DFT results

At the r²SCAN level, alpha-C2Y (+3.6% shear strain between [100] and [001]) shows an average nearest-neighbor distance ⟨dNN⟩ of 1.677 Å, a shortest Y nearest-neighbour distance of 2.447 Å and a longest Y bond length in the first coordination shell of 2.700 Å. According to r²SCAN, ordered HgMnSe0.5Te1.5 (P3m1, #156) (on the lattice of Hg2Zn2SeTe3) has an average nearest-neighbor distance ⟨dNN⟩ of 2.673 Å and a ⟨dNN⟩ (Mn site, 4-fold coordination) of 2.699 Å. At the r²SCAN level, Al5NiRh4 (P4/mmm, #123) (on the lattice of Co4NiAl5) shows an average nearest-neighbor distance ⟨dNN⟩ of 2.441 Å and a ⟨dNN⟩ (Rh site, 8-fold coordination) of 2.471 Å. At the GGA-PBEsol level, Au5InS4 (P-1, #2) (on the lattice of Au5BiS4) shows an average nearest-neighbor distance ⟨dNN⟩ of 2.355 Å and a ⟨dNN⟩ (In site, 6-fold coordination) of 2.780 Å. According to GGA-PBEsol, Fe3Co2Ni7 (C2) (+2% biaxial strain in the (001) plane, other dimensions held) has an average nearest-neighbor distance ⟨dNN⟩ of 2.467 Å, a shortest Ni nearest-neighbour distance of 2.470 Å and a longest Ni bond length in the first coordination shell of 2.528 Å. At the r²SCAN level, Cu3Sn (P63/mmc, #194) (+1.5% shear strain between [0001] and [11-20]) shows an average nearest-neighbor distance ⟨dNN⟩ of 2.607 Å, a shortest Cu nearest-neighbour distance of 2.572 Å and a longest Cu bond length in the first coordination shell of 2.969 Å. According to GGA-PBEsol, Co2MoTi3 (P-3m1, #164) (on the lattice of Ti3MoRh2) has an average nearest-neighbor distance ⟨dNN⟩ of 2.610 Å and an avg. 1NN shell distance (Co site) of 2.803 Å. According to HSE, F6K2LaNa (I4/m, #87) (+1.5% biaxial strain in the (001) plane, other dimensions held) has an average nearest-neighbor distance ⟨dNN⟩ of 2.401 Å, a shortest K nearest-neighbour distance of 2.793 Å and a longest K bond length in the first coordination shell of 2.793 Å.